When AlSb:Ge (F-43m, N_Ge = 2.7×10²⁰ cm⁻³, 1.56% of Al sites) (periodically repeated neutral impurity, at the pure host's r2SCAN+rVV10 lattice constants, SOC not included) is calculated with TASK on r2SCAN geometries (remark: not checked against measurements), the magnetic moment per dopant atom is 0.90 Bohr magnetons, the site-projected magnetic moment of Ge is 0.15 Bohr magnetons and the local magnetic moment on the neighbors of Ge is 0.35 Bohr magnetons.

When an O atom (bonded to 3 Zn; 3.44 Å from the defect) at interstitial H (charge -1; as a hydroxyl; nearest metals Ga at 2.3 Å, Zn at 2.5 Å, Ga at 2.7 Å, Zn at 2.8 Å and Ga at 2.9 Å) in gallium zinc oxide (amorphous, 2 Ga per 1 Zn) is calculated with r2SCAN (remark: such values missed their lab check; a learned potential made the glass; metals trap two of the electrons), the nuclear quadrupole coupling constant C_Q of ¹⁷O is 5.59 MHz and the quadrupole asymmetry parameter η is 0.57.

We ran HSE06 ΔSCF on r2SCAN geometries on an O atom (neighbours Ga at 1.82 Å (which has 4 O), Zn at 2.01 Å (4 O), In at 2.28 Å (5 O), In at 2.46 Å (6 O); 3.28 Å from the defect) at an O vacancy (charge +2; the missing O was bonded to 3 In; nearest metals In at 2.3 Å, In at 2.4 Å, In at 2.5 Å, Zn at 3.2 Å and In at 3.4 Å) in amorphous In-Ga-Zn oxide (In:Ga:Zn = 2:1:2) (remark: not checked against measurements; a learned potential made the glass; includes a lasting rearrangement of the glass; without the cell's charged background, about 0.2 eV higher per unit of positive charge) and found that its O 1s BE shift vs. mean O BE of the defect-free film is 0.38 eV.

When HfS2 [P-3m1, no. 164] (1T, (0001)[-1100] shear deformation, relaxed-stress conditions for all other components) is calculated with optB88-vdW (remark: not checked against measurements; the indices depend on the axes' setting, which may be turned 180° about c from the usual one), the critical engineering shear strain at the stress peak is 12.2 %.

When the reaction Si(SiH3)(OH)2-SiH3 + H2O (Si-Si cleavage, aqueous, Si cluster model) (adduct-free direct route in pure H₂O, 4 explicit waters in addition to the reactants) is calculated with ωB97M-V/C-PCM//B3LYP-D4 (remark: this method missed its lab check; the change with temperature is unreliable), the per-bond log10 TST rate (rate in s⁻¹) in water alone at T = 80 °C is -2.8 and the per-bond log10 TST rate (rate in s⁻¹) in water alone at T = 160 °C is -1.8.

When the reaction O-H* + Sn(OMe)4 → O-Sn(OMe)3* + MeOH (first ligand exchange) on (101) face of α-cristobalite (SiO2) bearing 4.9 single silanols (≡Si–OH) per square nanometre (calculated in a cell of 1.63 square nanometers) is calculated with transition-state theory on HSE06-D3(BJ)//r2SCAN+rVV10 with a ωB97M-V cluster correction (remark: r2SCAN+rVV10 missed its lab check on barriers; the products lie above the transition state), the log_10 k(100 °C) for barrier crossing by the adsorbed reactant (k in s⁻¹) is 6.8, the log_10 k(200 °C) for barrier crossing by the adsorbed reactant (k in s⁻¹) is 8.0, the log_10 k(300 °C) for barrier crossing by the adsorbed reactant (k in s⁻¹) is 8.7 and the log_10 k(400 °C) for barrier crossing by the adsorbed reactant (k in s⁻¹) is 9.3.

We ran r2SCAN on vacancy-assisted Pt migration in AlSc [Pm-3m, no. 221] (on the Al sublattice, in a pair with one Al vacancy) (remark: not checked against measurements) and found that its vacancy–solute binding energy, positive for attraction is 0.39 eV.

We ran PBEsol on Re on C's site in C [Fd-3m] (charge +1, 2 unpaired electrons) (remark: from a small supercell, whose images affect the defect strongly) and found that its Re-C bond length (4 nearest C atoms) is 1.85 Å and its longitudinal force constant Φ_L(Re–C) for the 4 C atoms nearest to Re is 36.0 eV/Å².

When Ga-for-Ta substitution in amorphous Ta50C25N25 (mean value over the sites sampled) is calculated with PBEsol on r2SCAN geometries (remark: not checked against measurements; a learned potential made the glass), the energy of substitution with Ga and Ta chemical potentials taken from the bulk elements is 2.25 eV.

When one impact of a neutral 50 eV Ar atom on hydroxylated monoclinic HfO2(-111), with 2.3 terminal OH and 2.3 bridging OH per nm², after 3.1 exchanges per nm² of OH for Cl (incident along the normal, aimed at a point 0.1 Å from the highest Hf atom, on a line that passes 1.87 Å from O at the top and 0.10 Å from Hf 1.0 Å below the top, slab at 0 K, depths below the host's highest atom, negative above it) is calculated with r2SCAN molecular dynamics (remark: the pseudopotentials make the closest collision's repulsion too high; the total energy wasn't well conserved; one trajectory, not a mean), the rise in potential energy 0.8 fs into the simulation is -0.02 eV, the rise in potential energy 5 fs into the simulation is 0.02 eV, the rise in potential energy 9.2 fs into the simulation is 0.28 eV, the rise in potential energy 13.4 fs into the simulation is 1.17 eV, the rise in potential energy 17.7 fs into the simulation is 4.91 eV and the rise in potential energy 23.6 fs into the simulation is 39.25 eV.

When substitutional Sb solute on the Os site at the (0001) deformation fault (I2) in Os [P63/mmc, no. 194] is calculated with r2SCAN, the antimony Bader net charge at the nearest site to the fault plane is 0.56 e, the nearest-neighbor distance of Sb on the site nearest the fault plane is 2.779 Å, the Bader charge on Sb in the bulk-like region far from the fault is 0.67 e, the d_NN(Sb) far from the fault is 2.738 Å and the defect relaxation volume away from the fault, in the bulk-like region is 5.3 Å^3.

We ran RPBE on r2SCAN+rVV10 geometries on one Ga atom on a free-standing octahedral (1T) HfSe2 monolayer missing one Se atom from the upper face and a nearest Se atom from the lower face (remark: the same calculation in r2SCAN+rVV10 missed its lab check; the empty opening is metastable) and found that its adsorption energy at the most stable site, relative to the isolated atom (positive = bound) is 1.89 eV and its ΔE at the most stable site, relative to an adatom on the defect-free sheet is -0.11 eV.